Computed values

Task: estimate the Boltzmann equation in the hybrid HSE06 result for rhombohedral ZnAlPS (R3m).
Answer: ratio of coherences' conductivity κC to total lattice thermal conductivity at 300 K (Boltzmann equation, HSE06) 0.41 %, κL,max/κL,min at 300 K (HSE06, BTE) 1.18, smallest principal value of the HSE06 BTE lattice thermal conductivity tensor at 300 K 19.73 W/(m·K), HSE06 mean relative line width of the phonon modes at 300 K from the Peierls-Boltzmann equation 0.83 % and average lattice thermal conductivity at 300 K (HSE06) 22.1 W/(m·K)

Q: What does r2SCAN give for monoclinic Ba3IrO6 (C2/m)?
A: The formation enthalpy is -2.23 eV/atom.

Task: estimate the r2SCAN result for tetragonal ZrMoN (P4/nmm).
Answer: photon-energy span of the hyperbolic band 0.00 eV, C* value in CIELAB colour space 7, lightness index L* 71, a* 2, b* (yellowness/blueness) -7 and lowest of the three principal plasma energies 4.71 eV

Q: What does r²SCAN+U give for trigonal Na3Co2AlO6 (P-3m1)?
A: The theoretical density is 4.59 g/cm³ and the energy relative to the most stable decomposition products is 10 meV atom⁻¹.

Task: estimate the PBEsol, with the gap widened to HSE06's result for tetragonal Li2CaSiO4 (lithium calcium silicate) (I-42m).
Answer: high-frequency dielectric constant with the band gap corrected to the HSE06 value 2.8 and static dielectric constant ε0 with a scissor correction to the HSE06 gap 10.1

Q: What does AMSET without the carriers' screening of phonons (r²SCAN's bands fitted to HSE06's, with spin-orbit coupling) give for tetragonal AgCuCdSiTe4 (I-4) (temperature: 600, bands: hse06, carriers: electrons, doping: 19)?
A: The electron POP scattering rate at 600 K (undoped crystal) is 34.1 per ps and the thermoelectric power from AMSET for 10¹⁹ electrons/cm³ at 600 K is -201 μV/K.

Task: estimate the r2SCAN result for tetragonal AgMg2AlSe4 (I-42m).
Answer: magnetic moment per atom 0.00 μB per atom

Q: What does r2SCAN give for Sc12Ni6Si (Im-3)?
A: The theoretical density is 4.29 g/cm³, the energy relative to the most stable decomposition products is 35 meV atom⁻¹, the cohesive energy of the solid is 4.65 eV/atom and the electronic DOS g(EF) is 1.17 per eV per atom.

Q: What does Boltzmann equation in r²SCAN give for BeGeAs2 (I-42d)?
A: The wave-like tunneling fraction of the lattice thermal conductivity at 300 K from the Boltzmann transport equation with r2SCAN is 0.30 %, the lattice thermal conductivity anisotropy ratio κ_max/κ_min at 300 K (BTE, r2SCAN) is 1.03, the lattice thermal conductivity along the least conductive direction at 300 K (BTE, r2SCAN) is 45.22 W/(m·K), the mean relative phonon linewidth at 300 K (r2SCAN) is 0.2 % and the average lattice thermal conductivity at 300 K from the Boltzmann transport equation with r2SCAN is 46.00 W/(m·K).

Task: estimate the r2SCAN result for orthorhombic Ho2Pt8B (Amm2).
Answer: theoretical density 17.77 g/cm³, energy relative to the most stable decomposition products 75 meV atom⁻¹ and electronic DOS g(EF) 0.42 per eV per atom

Task: estimate the r²SCAN+rVV10 result for the (110) surface plane of orthorhombic PbB4O7 (lead tetraborate) (Pmn21).
Answer: specific surface energy 1.07 J m-2

Task: estimate the r²SCAN+rVV10 result for monoclinic Cu2CdSnSeS3 (Cm).
Answer: theoretical density 5.11 g/cm³, energy relative to the most stable decomposition products 18 meV atom⁻¹ and cohesive energy of the solid 3.62 eV/atom

Task: estimate the r2SCAN result for orthorhombic CaNiSi2 (Cmcm).
Answer: shear modulus 59 GPa and tensile modulus 149 GPa

Task: estimate the DD-RSH-CAM with spin-orbit coupling result for tetragonal Mg2SnSiP4 (I-4).
Answer: theoretical electronic band gap 2.49 eV

Task: estimate the r2SCAN result for Sc4MgIn3 (I4/mmm) (no spin).
Answer: atomic volume 22.4 Å^3/atom

Task: estimate the r²SCAN+DMFT at 600 K with no U on the anions result for tetragonal TiOF (titanium(III) oxyfluoride) (P42/m) (double counting: following, bands: r2scan, kelvin: 600, wavelength: 5000).
Answer: DMFT reflectance at 5000 nm 12 %, α(5000 nm) from DMFT 0.0 per μm, optical absorption edge of the insulator at α = 5 μm⁻¹ from dynamical mean-field theory 1.5 eV and solar-weighted absorptance of the 200-nm-thick insulator film from dynamical mean-field theory 47 %

Task: estimate the r2SCAN result for orthorhombic K3AuTe(111) (Cmcm).
Answer: specific surface energy 0.22 J m-2

Q: What does r²SCAN+rVV10 with independent particles and HSE06's gap, at long wavelengths give for pseudobrookite Ga2TiO5?
A: The long-wavelength birefringence in the independent-particle approximation is 0.050 and the independent-particle refractive index in the long-wavelength limit is 2.01.

Q: What does r²SCAN+rVV10 give for α-cadmium indium selenide(110)?
A: The specific surface energy is 0.63 J m-2.

Task: estimate the GW (G₀W₀@r²SCAN) result for behierite (tantalum borate) (start: r²SCAN).
Answer: theoretical electronic band gap 5.63 eV

Q: What does Boltzmann equation in r²SCAN give for rhombohedral Si2BP (R3m) (temperature: 300, grain: 20) (remark: without scattering by electrons)?
A: The average lattice thermal conductivity at 300 K from the Boltzmann transport equation with r2SCAN is 70.88 W/(m·K), the lattice thermal conductivity along the least conductive direction at 300 K (BTE, r2SCAN) is 66.32 W/(m·K), the lattice thermal conductivity anisotropy ratio κ_max/κ_min at 300 K (BTE, r2SCAN) is 1.21 and the direction-averaged κL (r2SCAN, 300 K, 20 nm grains) is 13.8 W/(m·K).

Q: What does r²SCAN, of the electrons alone, at long wavelengths give for ilmenite-type magnesium metastannate?
A: The birefringence is 0.089 and the index of refraction (n) is 1.890.

Q: What does r2SCAN give for trigonal Mn4Ta2O9 (P-3c1)?
A: The shear modulus is 54 GPa and the tensile modulus is 146 GPa.

Task: estimate the r2SCAN result for Ca3Fe2Re2O12 (P1).
Answer: atomic volume 11.7 Å^3/atom

Task: estimate the Meep, on r²SCAN with the gap of HSE06 result for rock-salt indium nitride (Fm-3m).
Answer: dense L/S contrast of the mask 95.4 % and reticle-induced offset in best focus between two pitches 4.4 nm

Task: estimate the Boltzmann equation in r²SCAN result for CuBeGaSe3 (Cm).
Answer: wave-like tunneling fraction of the lattice thermal conductivity at 300 K from the Boltzmann transport equation with r2SCAN 0.66 %, lattice thermal conductivity anisotropy ratio κ_max/κ_min at 300 K (BTE, r2SCAN) 1.33, lattice thermal conductivity along the least conductive direction at 300 K (BTE, r2SCAN) 9.16 W/(m·K), mean ratio of phonon line width to phonon frequency at 300 K (DFT-BTE, r2SCAN) 1.25 % and r2SCAN direction-averaged lattice thermal conductivity κL at 300 K 10.59 W/(m·K)

Q: What does r2SCAN give for orthorhombic NaAg3O2 (Ibam)?
A: The static dielectric constant ε0 is 8.0.

Q: What does r²SCAN+U give for triclinic Ag2V2O7 (P-1)?
A: The formation enthalpy is -1.54 eV/atom.

Q: What does TASK give for Rb(O2)3 (C2/c)?
A: The theoretical difference between the minimum direct gap and the fundamental gap with the TASK functional is 0.00 eV.

Task: estimate the r2SCAN result for monoclinic Cr3Se4.
Answer: theoretical density 5.59 g/cm³, energy relative to the most stable decomposition products -18 meV atom⁻¹, cohesive energy of the solid 3.77 eV/atom and electronic DOS g(EF) 0.27 per eV per atom
Measurements on it find a density of 5.818 g/cm³ (monoclinic, NiAs-related, X-ray density, X-ray diffraction).

Task: estimate the r2SCAN result for the (0001) surface of NiNb3Se6 (P6322).
Answer: specific surface energy 0.43 J m-2

Q: What does HSE06 give for monoclinic ZrTiS6 (Pm)?
A: The theoretical min. direct gap is 1.50 eV.